MgMn4O8 (R-3m, no. 166) / HSE06 / computed smallest valence-to-conduction band separation at the same k-point: 1.43 eV